monoclinic HfO2 (No. 14), C dopant on an O site paired with a Si dopant on a Hf site, O site surrounded by 3 Hf atoms averaging 2.08 Å away, m_tot(q = +3) = 1 μB, m_tot(q = +2) = 0 μB / HISS (remark: it has rearranged away from the named sites; the host also self-traps holes; such values missed their lab check) / emission FWHM at 0 K for hole capture in charge state +2: 0.64 eV
Si, substitutional Ga atom paired with Ni in an interstitial position, net magnetization 1 μB (q = 0), 0 μB (q = -1) / DD-r²SCAN (remark: such values missed their lab check) / 0 K emission peak width (FWHM) for capture of a CBM electron by the 0 charge state: 0.09 eV / emission FWHM at 0 K for hole capture in charge state -1: 0.09 eV
m-ZrO2, Au dopant on a Zr site, net magnetization 0 μB (q = -1), 1 μB (q = -2) / HSE06 (remark: the host also self-traps holes; such values missed their lab check) / emission FWHM at 0 K for hole capture in charge state -2: 0.59 eV